Relaxed structures from a DFT study of the W vacancy on Si-terminated C11b WSi2(101)

They can include metastable forms and reference structures, such as a clean host or a free molecule. Learned potentials proposed many of the starting structures, and made any amorphous part.

A slab (Si105W44), relaxed in r2SCAN with the first 60 atoms held:
149
Lattice="8.0285 -12.6579 0 8.0285 12.6579 0 0 0 24" pbc="T T F"
Si 4.817 -6.575 6.5
Si 8.028 -6.575 6.5
Si 11.24 -6.575 6.5
Si 3.211 -2.356 6.5
Si 6.423 -2.356 6.5
Si 9.634 -2.356 6.5
Si 12.846 -2.356 6.5
Si 1.606 1.864 6.5
Si 4.817 1.864 6.5
Si 8.028 1.863 6.5
Si 11.24 1.863 6.5
Si 14.451 1.864 6.5
Si 6.423 6.083 6.5
Si 9.634 6.083 6.5
Si 8.028 10.302 6.5
Si 8.028 -12.63 7.481
Si 6.423 -8.411 7.481
Si 9.634 -8.411 7.481
Si 4.817 -4.191 7.481
Si 8.028 -4.192 7.481
Si 11.24 -4.192 7.481
Si 3.211 0.028 7.481
Si 6.423 0.028 7.481
Si 9.634 0.028 7.481
Si 12.846 0.028 7.481
Si 4.817 4.247 7.481
Si 8.028 4.247 7.481
Si 11.24 4.247 7.481
Si 6.423 8.466 7.481
Si 9.634 8.466 7.481
W 8.028 -10.214 8.475
W 6.423 -5.994 8.475
W 9.634 -5.994 8.475
W 1.606 -1.775 8.475
W 4.817 -1.775 8.475
W 8.028 -1.775 8.475
W 11.24 -1.775 8.475
W 14.451 -1.775 8.475
W 3.211 2.444 8.475
W 6.423 2.444 8.475
W 9.634 2.444 8.475
W 12.846 2.444 8.475
W 4.817 6.664 8.475
W 8.028 6.664 8.475
W 11.24 6.664 8.475
Si 8.028 -7.797 9.47
Si 3.211 -3.578 9.47
Si 6.423 -3.578 9.47
Si 9.634 -3.578 9.47
Si 12.846 -3.578 9.47
Si 1.606 0.641 9.47
Si 4.817 0.641 9.47
Si 8.028 0.641 9.47
Si 11.24 0.641 9.47
Si 14.451 0.641 9.47
Si 3.211 4.861 9.47
Si 6.423 4.861 9.47
Si 9.634 4.861 9.47
Si 12.846 4.861 9.47
Si 8.028 9.08 9.47
Si 6.42 -9.613 10.436
Si 9.628 -9.598 10.433
Si 4.817 -5.389 10.434
Si 8.03 -5.384 10.438
Si 11.242 -5.385 10.441
Si 3.209 -1.159 10.443
Si 6.423 -1.174 10.45
Si 9.638 -1.174 10.44
Si 12.849 -1.173 10.443
Si 8.025 3.047 10.443
Si 11.239 3.045 10.439
Si 4.825 3.057 10.443
Si 6.422 7.273 10.447
Si 9.629 7.27 10.443
Si 8.038 11.489 10.464
W 8.027 -11.413 11.435
W 6.42 -7.2 11.422
W 9.63 -7.191 11.422
W 4.8 -2.971 11.448
W 8.025 -2.982 11.436
W 11.244 -2.983 11.432
W 6.423 1.238 11.431
W 9.639 1.231 11.433
W 12.84 1.233 11.432
W 3.211 1.257 11.419
W 11.237 5.45 11.424
W 4.821 5.465 11.434
W 8.024 5.457 11.431
W 6.438 9.681 11.447
W 9.666 9.708 11.482
Si 8.016 -8.998 12.428
Si 3.211 -4.816 12.425
Si 6.42 -4.785 12.44
Si 9.632 -4.78 12.449
Si 8.028 -0.579 12.435
Si 11.245 -0.573 12.439
Si 4.792 -0.542 12.432
Si 3.213 3.674 12.433
Si 9.633 3.652 12.441
Si 12.839 3.651 12.435
Si 12.854 -4.782 12.455
Si 14.46 -0.575 12.454
Si 1.602 -0.516 12.471
Si 6.407 3.647 12.457
Si 8.028 7.876 12.453
Si 8.011 -6.572 13.443
Si 4.778 1.832 13.438
Si 1.659 1.883 13.405
Si 4.81 -6.595 13.452
Si 11.244 -6.586 13.451
Si 3.244 -2.436 13.481
Si 6.382 -2.374 13.511
Si 9.633 -2.381 13.455
Si 12.862 -2.381 13.467
Si 11.238 1.846 13.453
Si 14.452 1.847 13.456
Si 8.038 1.86 13.452
Si 6.412 6.055 13.471
Si 9.631 6.057 13.46
Si 8.11 10.305 13.579
W 6.415 -8.358 14.322
W 9.612 -8.331 14.305
W 4.803 -4.243 14.312
W 11.243 -4.152 14.345
W 8.01 -4.144 14.348
W 6.463 0.096 14.306
W 9.642 0.07 14.333
W 12.84 0.072 14.338
W 8.024 4.282 14.334
W 11.238 4.281 14.335
W 9.651 8.406 14.312
W 8.034 -12.514 14.365
W 4.781 4.25 14.361
W 6.435 8.505 14.362
Si 4.224 -0.746 14.897
Si 8.002 -10.087 15.257
Si 6.415 -5.952 15.288
Si 9.619 -5.912 15.283
Si 8.064 -1.706 15.274
Si 11.238 -1.701 15.29
Si 14.443 -1.692 15.282
Si 6.427 2.481 15.287
Si 9.632 2.522 15.294
Si 12.844 2.522 15.286
Si 4.81 6.727 15.303
Si 8.018 6.696 15.297
Si 11.246 6.671 15.33
Si 2.245 0.475 15.435
Si 3.071 2.739 15.482

A slab (Si105W44), relaxed in r2SCAN with the first 60 atoms held:
149
Lattice="8.0285 -12.6579 0 8.0285 12.6579 0 0 0 24" pbc="T T F"
Si 4.817 -6.575 6.5
Si 8.028 -6.575 6.5
Si 11.24 -6.575 6.5
Si 3.211 -2.356 6.5
Si 6.423 -2.356 6.5
Si 9.634 -2.356 6.5
Si 12.846 -2.356 6.5
Si 1.606 1.864 6.5
Si 4.817 1.864 6.5
Si 8.028 1.863 6.5
Si 11.24 1.863 6.5
Si 14.451 1.864 6.5
Si 6.423 6.083 6.5
Si 9.634 6.083 6.5
Si 8.028 10.302 6.5
Si 8.028 -12.63 7.481
Si 6.423 -8.411 7.481
Si 9.634 -8.411 7.481
Si 4.817 -4.191 7.481
Si 8.028 -4.192 7.481
Si 11.24 -4.192 7.481
Si 3.211 0.028 7.481
Si 6.423 0.028 7.481
Si 9.634 0.028 7.481
Si 12.846 0.028 7.481
Si 4.817 4.247 7.481
Si 8.028 4.247 7.481
Si 11.24 4.247 7.481
Si 6.423 8.466 7.481
Si 9.634 8.466 7.481
W 8.028 -10.214 8.475
W 6.423 -5.994 8.475
W 9.634 -5.994 8.475
W 1.606 -1.775 8.475
W 4.817 -1.775 8.475
W 8.028 -1.775 8.475
W 11.24 -1.775 8.475
W 14.451 -1.775 8.475
W 3.211 2.444 8.475
W 6.423 2.444 8.475
W 9.634 2.444 8.475
W 12.846 2.444 8.475
W 4.817 6.664 8.475
W 8.028 6.664 8.475
W 11.24 6.664 8.475
Si 8.028 -7.797 9.47
Si 3.211 -3.578 9.47
Si 6.423 -3.578 9.47
Si 9.634 -3.578 9.47
Si 12.846 -3.578 9.47
Si 1.606 0.641 9.47
Si 4.817 0.641 9.47
Si 8.028 0.641 9.47
Si 11.24 0.641 9.47
Si 14.451 0.641 9.47
Si 3.211 4.861 9.47
Si 6.423 4.861 9.47
Si 9.634 4.861 9.47
Si 12.846 4.861 9.47
Si 8.028 9.08 9.47
Si 6.411 -9.604 10.444
Si 9.645 -9.592 10.429
Si 4.824 -5.391 10.432
Si 8.025 -5.392 10.438
Si 6.415 -1.17 10.434
Si 9.627 -1.183 10.441
Si 12.842 -1.173 10.445
Si 4.815 3.048 10.44
Si 8.025 3.046 10.439
Si 11.237 3.048 10.432
Si 8.046 11.494 10.44
Si 11.268 -5.377 10.455
Si 3.202 -1.173 10.462
Si 6.426 7.288 10.455
Si 9.611 7.272 10.458
W 8.043 -11.388 11.416
W 6.42 -7.209 11.433
W 9.638 -7.189 11.435
W 4.81 -2.981 11.447
W 8.013 -2.987 11.427
W 11.226 -2.971 11.44
W 3.208 1.247 11.436
W 6.418 1.239 11.429
W 9.62 1.239 11.421
W 12.835 1.231 11.447
W 11.256 5.442 11.429
W 4.836 5.467 11.449
W 8.01 5.456 11.446
W 9.649 9.691 11.416
W 6.452 9.699 11.487
Si 14.509 -0.487 12.331
Si 3.231 -4.792 12.408
Si 6.417 -4.794 12.448
Si 9.615 -4.771 12.438
Si 4.809 -0.574 12.448
Si 8 -0.573 12.422
Si 11.201 -0.563 12.429
Si 9.626 3.641 12.438
Si 3.228 3.656 12.444
Si 6.418 3.658 12.448
Si 8.029 -9.001 12.453
Si 1.599 -0.526 12.482
Si 12.861 3.626 12.474
Si 12.981 -4.777 12.62
Si 7.902 7.833 12.626
Si 11.257 -6.53 13.296
Si 12.778 -2.368 13.333
Si 9.645 6.068 13.296
Si 4.828 -6.645 13.439
Si 8.019 -6.617 13.443
Si 9.603 -2.393 13.446
Si 8.002 1.845 13.449
Si 1.59 1.888 13.403
Si 11.185 1.866 13.427
Si 6.387 -2.388 13.456
Si 4.815 1.843 13.466
Si 14.478 1.775 13.486
Si 6.426 6.036 13.53
Si 8.328 10.071 13.452
Si 3.157 -2.368 13.566
W 8.008 -4.18 14.349
W 3.209 0.128 14.349
W 6.42 0.052 14.347
W 9.576 0.068 14.325
W 9.778 8.322 14.342
W 6.457 -8.458 14.372
W 9.665 -8.347 14.352
W 4.802 -4.191 14.369
W 11.224 -4.134 14.399
W 12.72 0.086 14.351
W 8.055 4.243 14.356
W 4.789 4.259 14.361
W 11.213 4.265 14.37
W 14.801 -1.257 14.639
Si 0.806 0.205 15.202
Si 6.408 -5.982 15.314
Si 4.818 -1.709 15.301
Si 7.973 -1.739 15.302
Si 9.618 2.448 15.305
Si 3.224 2.483 15.299
Si 6.418 2.495 15.305
Si 12.755 2.476 15.317
Si 8.177 -10.009 15.439
Si 9.459 -5.924 15.381
Si 10.962 -1.635 15.4
Si 11.462 6.634 15.404
Si 11.803 -6.453 15.587
Si 13.046 -2.769 15.644
Si 9.036 6.185 15.578

A slab (Si105W44), relaxed in r2SCAN with the first 60 atoms held:
149
Lattice="8.0285 -12.6579 0 8.0285 12.6579 0 0 0 24" pbc="T T F"
Si 4.817 -6.575 6.5
Si 8.028 -6.575 6.5
Si 11.24 -6.575 6.5
Si 3.211 -2.356 6.5
Si 6.423 -2.356 6.5
Si 9.634 -2.356 6.5
Si 12.846 -2.356 6.5
Si 1.606 1.864 6.5
Si 4.817 1.864 6.5
Si 8.028 1.863 6.5
Si 11.24 1.863 6.5
Si 14.451 1.864 6.5
Si 6.423 6.083 6.5
Si 9.634 6.083 6.5
Si 8.028 10.302 6.5
Si 8.028 -12.63 7.481
Si 6.423 -8.411 7.481
Si 9.634 -8.411 7.481
Si 4.817 -4.191 7.481
Si 8.028 -4.192 7.481
Si 11.24 -4.192 7.481
Si 3.211 0.028 7.481
Si 6.423 0.028 7.481
Si 9.634 0.028 7.481
Si 12.846 0.028 7.481
Si 4.817 4.247 7.481
Si 8.028 4.247 7.481
Si 11.24 4.247 7.481
Si 6.423 8.466 7.481
Si 9.634 8.466 7.481
W 8.028 -10.214 8.475
W 6.423 -5.994 8.475
W 9.634 -5.994 8.475
W 1.606 -1.775 8.475
W 4.817 -1.775 8.475
W 8.028 -1.775 8.475
W 11.24 -1.775 8.475
W 14.451 -1.775 8.475
W 3.211 2.444 8.475
W 6.423 2.444 8.475
W 9.634 2.444 8.475
W 12.846 2.444 8.475
W 4.817 6.664 8.475
W 8.028 6.664 8.475
W 11.24 6.664 8.475
Si 8.028 -7.797 9.47
Si 3.211 -3.578 9.47
Si 6.423 -3.578 9.47
Si 9.634 -3.578 9.47
Si 12.846 -3.578 9.47
Si 1.606 0.641 9.47
Si 4.817 0.641 9.47
Si 8.028 0.641 9.47
Si 11.24 0.641 9.47
Si 14.451 0.641 9.47
Si 3.211 4.861 9.47
Si 6.423 4.861 9.47
Si 9.634 4.861 9.47
Si 12.846 4.861 9.47
Si 8.028 9.08 9.47
Si 6.424 -9.606 10.437
Si 9.634 -9.606 10.438
Si 4.815 -5.389 10.439
Si 3.21 -1.171 10.44
Si 6.434 -1.174 10.447
Si 9.629 -1.164 10.443
Si 12.847 -1.161 10.435
Si 4.822 3.047 10.442
Si 8.028 3.052 10.445
Si 11.236 3.053 10.442
Si 9.628 7.265 10.442
Si 8.026 11.479 10.442
Si 8.06 -5.377 10.459
Si 11.23 -5.375 10.453
Si 6.397 7.27 10.473
W 8.037 -11.415 11.43
W 6.423 -7.201 11.433
W 9.657 -7.203 11.443
W 4.812 -2.985 11.435
W 8.023 -2.973 11.421
W 11.238 -2.96 11.428
W 3.207 1.234 11.432
W 6.426 1.234 11.433
W 9.63 1.246 11.432
W 12.852 1.251 11.424
W 4.803 5.464 11.446
W 8.017 5.461 11.444
W 11.241 5.455 11.432
W 6.419 9.682 11.44
W 9.638 9.674 11.432
Si 8.044 -9.007 12.442
Si 3.202 -4.791 12.444
Si 6.429 -4.768 12.431
Si 1.61 -0.568 12.441
Si 4.819 -0.568 12.446
Si 14.463 -0.558 12.429
Si 11.226 -0.547 12.443
Si 3.225 3.648 12.431
Si 6.419 3.65 12.447
Si 8.022 7.866 12.44
Si 12.766 -4.772 12.541
Si 8.046 -0.58 12.456
Si 9.625 3.656 12.453
Si 12.851 3.659 12.455
Si 9.795 -4.748 12.644
Si 8.05 -6.545 13.283
Si 4.818 -6.605 13.44
Si 6.427 -2.378 13.446
Si 12.793 -2.331 13.372
Si 11.23 1.859 13.449
Si 14.471 1.875 13.441
Si 11.243 -6.605 13.479
Si 3.208 -2.375 13.452
Si 9.651 -2.414 13.457
Si 1.611 1.843 13.46
Si 4.82 1.839 13.462
Si 8.033 1.833 13.468
Si 6.358 6.075 13.528
Si 9.613 6.054 13.46
Si 8.018 10.282 13.459
W 8.031 -12.581 14.336
W 4.817 -4.159 14.334
W 7.987 -4.162 14.338
W 3.21 0.061 14.343
W 6.431 0.053 14.344
W 12.865 0.122 14.296
W 4.805 4.195 14.31
W 11.234 4.287 14.341
W 9.635 8.507 14.34
W 6.42 8.556 14.35
W 6.467 -8.351 14.363
W 9.617 -8.396 14.358
W 9.658 0.039 14.366
W 8.012 4.282 14.359
Si 8.033 -10.197 15.309
Si 1.618 -1.71 15.295
Si 4.821 -1.713 15.285
Si 8.001 -1.749 15.29
Si 14.456 -1.628 15.273
Si 3.186 2.478 15.315
Si 6.428 2.485 15.289
Si 9.631 2.512 15.301
Si 12.875 2.545 15.281
Si 8.031 6.735 15.276
Si 11.219 6.728 15.293
Si 6.244 -5.925 15.368
Si 8.638 -6.391 15.55
Si 11.319 -1.364 15.552
Si 12.547 -3.376 15.664

A slab (Si105W44), relaxed in r2SCAN with the first 60 atoms held:
149
Lattice="8.0285 -12.6579 0 8.0285 12.6579 0 0 0 24" pbc="T T F"
Si 4.817 -6.575 6.5
Si 8.028 -6.575 6.5
Si 11.24 -6.575 6.5
Si 3.211 -2.356 6.5
Si 6.423 -2.356 6.5
Si 9.634 -2.356 6.5
Si 12.846 -2.356 6.5
Si 1.606 1.864 6.5
Si 4.817 1.864 6.5
Si 8.028 1.863 6.5
Si 11.24 1.863 6.5
Si 14.451 1.864 6.5
Si 6.423 6.083 6.5
Si 9.634 6.083 6.5
Si 8.028 10.302 6.5
Si 8.028 -12.63 7.481
Si 6.423 -8.411 7.481
Si 9.634 -8.411 7.481
Si 4.817 -4.191 7.481
Si 8.028 -4.192 7.481
Si 11.24 -4.192 7.481
Si 3.211 0.028 7.481
Si 6.423 0.028 7.481
Si 9.634 0.028 7.481
Si 12.846 0.028 7.481
Si 4.817 4.247 7.481
Si 8.028 4.247 7.481
Si 11.24 4.247 7.481
Si 6.423 8.466 7.481
Si 9.634 8.466 7.481
W 8.028 -10.214 8.475
W 6.423 -5.994 8.475
W 9.634 -5.994 8.475
W 1.606 -1.775 8.475
W 4.817 -1.775 8.475
W 8.028 -1.775 8.475
W 11.24 -1.775 8.475
W 14.451 -1.775 8.475
W 3.211 2.444 8.475
W 6.423 2.444 8.475
W 9.634 2.444 8.475
W 12.846 2.444 8.475
W 4.817 6.664 8.475
W 8.028 6.664 8.475
W 11.24 6.664 8.475
Si 8.028 -7.797 9.47
Si 3.211 -3.578 9.47
Si 6.423 -3.578 9.47
Si 9.634 -3.578 9.47
Si 12.846 -3.578 9.47
Si 1.606 0.641 9.47
Si 4.817 0.641 9.47
Si 8.028 0.641 9.47
Si 11.24 0.641 9.47
Si 14.451 0.641 9.47
Si 3.211 4.861 9.47
Si 6.423 4.861 9.47
Si 9.634 4.861 9.47
Si 12.846 4.861 9.47
Si 8.028 9.08 9.47
Si 6.413 -9.595 10.437
Si 9.634 -9.593 10.441
Si 4.821 -5.39 10.446
Si 8.032 -5.39 10.446
Si 11.237 -5.39 10.446
Si 9.634 -1.181 10.447
Si 8.034 3.041 10.437
Si 11.235 3.041 10.437
Si 4.826 3.062 10.437
Si 6.419 7.267 10.446
Si 9.634 7.271 10.437
Si 3.208 -1.162 10.456
Si 6.422 -1.181 10.458
Si 12.847 -1.181 10.458
Si 8.032 11.496 10.456
W 8.005 -11.392 11.397
W 6.416 -7.197 11.426
W 9.634 -7.196 11.435
W 8.018 -2.989 11.444
W 11.25 -2.989 11.444
W 6.431 1.235 11.428
W 9.634 1.226 11.433
W 12.837 1.235 11.428
W 3.235 1.266 11.397
W 8.039 5.449 11.425
W 11.23 5.449 11.425
W 4.824 5.461 11.426
W 4.779 -2.95 11.486
W 6.461 9.707 11.486
W 9.634 9.682 11.451
Si 1.606 -0.505 12.345
Si 3.194 -4.804 12.438
Si 8.024 -0.586 12.447
Si 11.244 -0.586 12.447
Si 4.824 -0.529 12.44
Si 14.445 -0.529 12.44
Si 6.435 3.648 12.428
Si 9.634 3.645 12.437
Si 12.833 3.648 12.428
Si 8.046 7.853 12.438
Si 8.033 -9.029 12.472
Si 6.417 -4.786 12.451
Si 9.634 -4.785 12.46
Si 12.852 -4.786 12.451
Si 3.207 3.629 12.472
Si 8.026 -6.608 13.437
Si 11.242 -6.608 13.437
Si 1.606 1.667 13.378
Si 8.037 1.84 13.449
Si 11.231 1.84 13.449
Si 4.823 1.859 13.395
Si 14.445 1.859 13.396
Si 4.793 -6.602 13.452
Si 6.363 -2.384 13.546
Si 9.634 -2.398 13.468
Si 12.905 -2.384 13.546
Si 9.634 6.049 13.466
Si 6.447 6.056 13.452
Si 3.177 -2.407 13.57
Si 8.063 10.251 13.57
W 6.415 -8.382 14.347
W 9.634 -8.398 14.343
W 4.781 -4.251 14.317
W 6.412 0.098 14.346
W 9.634 0.053 14.34
W 12.857 0.097 14.346
W 4.824 4.276 14.347
W 8.035 4.268 14.338
W 11.234 4.268 14.338
W 6.459 8.407 14.317
W 8.018 -4.167 14.374
W 11.251 -4.167 14.374
W 9.634 8.431 14.352
W 1.606 -0.609 14.773
Si 4.094 -0.416 15.004
Si 15.175 -0.417 15.003
Si 6.406 -5.946 15.256
Si 9.634 -5.939 15.263
Si 8.053 -1.713 15.303
Si 11.215 -1.713 15.303
Si 6.465 2.482 15.292
Si 9.634 2.501 15.315
Si 12.803 2.482 15.292
Si 4.834 6.712 15.256
Si 8.056 6.668 15.334
Si 11.213 6.668 15.334
Si 1.606 1.695 15.835
Si 7.92 -9.373 15.938
Si 3.32 3.285 15.938

A slab (Si105W44), relaxed in r2SCAN with the first 60 atoms held:
149
Lattice="8.0285 -12.6579 0 8.0285 12.6579 0 0 0 24" pbc="T T F"
Si 4.817 -6.575 6.5
Si 8.028 -6.575 6.5
Si 11.24 -6.575 6.5
Si 3.211 -2.356 6.5
Si 6.423 -2.356 6.5
Si 9.634 -2.356 6.5
Si 12.846 -2.356 6.5
Si 1.606 1.864 6.5
Si 4.817 1.864 6.5
Si 8.028 1.863 6.5
Si 11.24 1.863 6.5
Si 14.451 1.864 6.5
Si 6.423 6.083 6.5
Si 9.634 6.083 6.5
Si 8.028 10.302 6.5
Si 8.028 -12.63 7.481
Si 6.423 -8.411 7.481
Si 9.634 -8.411 7.481
Si 4.817 -4.191 7.481
Si 8.028 -4.192 7.481
Si 11.24 -4.192 7.481
Si 3.211 0.028 7.481
Si 6.423 0.028 7.481
Si 9.634 0.028 7.481
Si 12.846 0.028 7.481
Si 4.817 4.247 7.481
Si 8.028 4.247 7.481
Si 11.24 4.247 7.481
Si 6.423 8.466 7.481
Si 9.634 8.466 7.481
W 8.028 -10.214 8.475
W 6.423 -5.994 8.475
W 9.634 -5.994 8.475
W 1.606 -1.775 8.475
W 4.817 -1.775 8.475
W 8.028 -1.775 8.475
W 11.24 -1.775 8.475
W 14.451 -1.775 8.475
W 3.211 2.444 8.475
W 6.423 2.444 8.475
W 9.634 2.444 8.475
W 12.846 2.444 8.475
W 4.817 6.664 8.475
W 8.028 6.664 8.475
W 11.24 6.664 8.475
Si 8.028 -7.797 9.47
Si 3.211 -3.578 9.47
Si 6.423 -3.578 9.47
Si 9.634 -3.578 9.47
Si 12.846 -3.578 9.47
Si 1.606 0.641 9.47
Si 4.817 0.641 9.47
Si 8.028 0.641 9.47
Si 11.24 0.641 9.47
Si 14.451 0.641 9.47
Si 3.211 4.861 9.47
Si 6.423 4.861 9.47
Si 9.634 4.861 9.47
Si 12.846 4.861 9.47
Si 8.028 9.08 9.47
Si 6.42 -9.602 10.438
Si 9.642 -9.603 10.442
Si 4.818 -5.385 10.439
Si 8.031 -5.387 10.442
Si 11.242 -5.388 10.447
Si 6.422 -1.17 10.439
Si 9.634 -1.174 10.441
Si 8.027 3.05 10.441
Si 11.241 3.043 10.438
Si 4.812 3.05 10.445
Si 6.417 7.272 10.445
Si 9.633 7.271 10.441
Si 8.041 11.496 10.444
Si 3.189 -1.167 10.473
Si 12.862 -1.17 10.456
W 8.029 -11.406 11.429
W 6.421 -7.192 11.424
W 9.636 -7.198 11.436
W 4.811 -2.979 11.439
W 8.031 -2.984 11.432
W 11.243 -2.983 11.433
W 3.219 1.246 11.424
W 6.424 1.235 11.437
W 9.627 1.237 11.431
W 12.843 1.24 11.431
W 4.818 5.463 11.44
W 8.019 5.46 11.433
W 11.24 5.454 11.427
W 9.62 9.685 11.443
W 6.436 9.69 11.458
Si 8.038 -8.994 12.442
Si 3.21 -4.78 12.434
Si 6.42 -4.782 12.448
Si 4.808 -0.573 12.436
Si 8.033 -0.571 12.443
Si 11.237 -0.57 12.434
Si 6.424 3.657 12.444
Si 9.63 3.656 12.442
Si 12.839 3.654 12.43
Si 8.032 7.875 12.448
Si 9.638 -4.787 12.454
Si 12.855 -4.779 12.462
Si 14.501 -0.55 12.46
Si 3.192 3.644 12.461
Si 1.545 -0.529 12.559
Si 4.804 -6.581 13.442
Si 11.235 1.845 13.444
Si 4.817 1.856 13.435
Si 14.508 1.86 13.396
Si 8.033 -6.591 13.452
Si 11.23 -6.6 13.471
Si 6.411 -2.379 13.454
Si 9.635 -2.383 13.459
Si 12.856 -2.361 13.454
Si 3.144 -2.349 13.541
Si 1.577 1.807 13.455
Si 8.025 1.846 13.455
Si 6.424 6.07 13.464
Si 9.633 6.065 13.455
Si 8.078 10.295 13.474
W 6.406 -8.358 14.307
W 8.024 -4.155 14.345
W 11.253 -4.145 14.348
W 3.282 0.114 14.317
W 6.424 0.071 14.331
W 9.636 0.066 14.33
W 12.879 0.099 14.346
W 4.818 4.294 14.336
W 8.024 4.287 14.34
W 11.242 4.289 14.34
W 9.639 8.427 14.304
W 9.608 -8.403 14.372
W 4.803 -4.15 14.352
W 6.447 8.525 14.374
Si 12.835 2.535 15.245
Si 6.409 -5.92 15.28
Si 9.625 -5.929 15.308
Si 4.836 -1.716 15.274
Si 8.014 -1.701 15.287
Si 11.233 -1.691 15.282
Si 3.229 2.488 15.292
Si 6.418 2.516 15.291
Si 9.63 2.515 15.286
Si 4.817 6.722 15.293
Si 8.02 6.701 15.311
Si 11.26 6.705 15.288
Si 14.414 -1.742 15.397
Si 7.927 -9.885 15.515
Si 15.031 0.521 15.557

A slab (Si105W44), relaxed in r2SCAN with the first 60 atoms held:
149
Lattice="8.0285 -12.6579 0 8.0285 12.6579 0 0 0 24" pbc="T T F"
Si 4.817 -6.575 6.5
Si 8.028 -6.575 6.5
Si 11.24 -6.575 6.5
Si 3.211 -2.356 6.5
Si 6.423 -2.356 6.5
Si 9.634 -2.356 6.5
Si 12.846 -2.356 6.5
Si 1.606 1.864 6.5
Si 4.817 1.864 6.5
Si 8.028 1.863 6.5
Si 11.24 1.863 6.5
Si 14.451 1.864 6.5
Si 6.423 6.083 6.5
Si 9.634 6.083 6.5
Si 8.028 10.302 6.5
Si 8.028 -12.63 7.481
Si 6.423 -8.411 7.481
Si 9.634 -8.411 7.481
Si 4.817 -4.191 7.481
Si 8.028 -4.192 7.481
Si 11.24 -4.192 7.481
Si 3.211 0.028 7.481
Si 6.423 0.028 7.481
Si 9.634 0.028 7.481
Si 12.846 0.028 7.481
Si 4.817 4.247 7.481
Si 8.028 4.247 7.481
Si 11.24 4.247 7.481
Si 6.423 8.466 7.481
Si 9.634 8.466 7.481
W 8.028 -10.214 8.475
W 6.423 -5.994 8.475
W 9.634 -5.994 8.475
W 1.606 -1.775 8.475
W 4.817 -1.775 8.475
W 8.028 -1.775 8.475
W 11.24 -1.775 8.475
W 14.451 -1.775 8.475
W 3.211 2.444 8.475
W 6.423 2.444 8.475
W 9.634 2.444 8.475
W 12.846 2.444 8.475
W 4.817 6.664 8.475
W 8.028 6.664 8.475
W 11.24 6.664 8.475
Si 8.028 -7.797 9.47
Si 3.211 -3.578 9.47
Si 6.423 -3.578 9.47
Si 9.634 -3.578 9.47
Si 12.846 -3.578 9.47
Si 1.606 0.641 9.47
Si 4.817 0.641 9.47
Si 8.028 0.641 9.47
Si 11.24 0.641 9.47
Si 14.451 0.641 9.47
Si 3.211 4.861 9.47
Si 6.423 4.861 9.47
Si 9.634 4.861 9.47
Si 12.846 4.861 9.47
Si 8.028 9.08 9.47
Si 6.43 -9.601 10.443
Si 9.631 -9.611 10.444
Si 4.819 -5.385 10.441
Si 8.028 -5.385 10.447
Si 11.235 -5.388 10.443
Si 3.215 -1.174 10.44
Si 6.426 -1.173 10.443
Si 12.844 -1.159 10.443
Si 4.817 3.045 10.439
Si 8.025 3.045 10.437
Si 11.234 3.06 10.433
Si 6.422 7.269 10.434
Si 9.635 7.274 10.438
Si 8.028 11.484 10.45
Si 9.644 -1.169 10.464
W 8.029 -11.419 11.431
W 6.427 -7.193 11.434
W 9.63 -7.201 11.431
W 4.821 -2.984 11.432
W 8.044 -2.977 11.447
W 3.216 1.231 11.433
W 6.417 1.233 11.432
W 9.633 1.245 11.434
W 12.845 1.257 11.42
W 4.814 5.45 11.424
W 8.026 5.458 11.422
W 11.236 5.467 11.422
W 6.406 9.687 11.449
W 9.63 9.676 11.436
W 11.271 -2.95 11.482
Si 3.209 -4.781 12.449
Si 12.845 -4.815 12.425
Si 1.605 -0.579 12.435
Si 4.822 -0.573 12.439
Si 14.426 -0.542 12.433
Si 3.21 3.652 12.441
Si 6.417 3.651 12.435
Si 9.622 3.659 12.428
Si 12.848 3.673 12.434
Si 8.026 7.873 12.44
Si 8.012 -9.011 12.457
Si 6.431 -4.782 12.455
Si 9.633 -4.782 12.453
Si 8.037 -0.575 12.454
Si 11.235 -0.516 12.471
Si 14.411 1.832 13.438
Si 11.294 1.882 13.405
Si 9.617 6.085 13.444
Si 4.821 -6.587 13.451
Si 8.018 -6.603 13.471
Si 11.237 -6.601 13.46
Si 3.21 -2.381 13.456
Si 6.439 -2.381 13.467
Si 12.879 -2.436 13.481
Si 4.815 1.846 13.453
Si 8.03 1.847 13.456
Si 1.615 1.86 13.452
Si 6.416 6.062 13.452
Si 7.987 10.283 13.51
Si 9.715 -2.353 13.578
W 8.069 -12.562 14.306
W 9.629 -8.375 14.334
W 11.257 -4.251 14.311
W 4.821 -4.152 14.345
W 3.219 0.07 14.333
W 6.417 0.072 14.338
W 4.815 4.281 14.335
W 8.021 4.3 14.322
W 11.218 4.326 14.305
W 6.408 8.415 14.312
W 9.616 8.514 14.348
W 6.387 -8.408 14.361
W 8.041 -4.153 14.362
W 9.64 0.144 14.366
Si 13.859 -0.747 14.9
Si 8.033 -10.177 15.287
Si 9.624 -5.962 15.297
Si 6.415 -5.931 15.303
Si 1.639 -1.706 15.274
Si 4.816 -1.701 15.29
Si 8.02 -1.693 15.282
Si 3.209 2.522 15.294
Si 6.421 2.521 15.287
Si 9.608 2.571 15.258
Si 4.823 6.671 15.33
Si 8.02 6.706 15.288
Si 11.225 6.746 15.284
Si 11.879 0.474 15.435
Si 12.706 2.739 15.483
